First-principles data

Task: estimate the SCAN+rVV10 result for Mg2PtAg in P4/mmm.
Answer: average DOS within approximately ±0.2 eV of the Fermi level 0.274 states/eV per atom and mean Fermi speed 9.149 10⁵ m/s

Task: estimate the r2SCAN result for Ca2Co3Zn in R-3m.
Answer: average DOS within approximately ±0.2 eV of the Fermi level 0.467 states/eV per atom, spin polarisation of the electronic states near the Fermi level -24.50 % and largest atomic spin magnetic moment 1.607 Bohr magnetons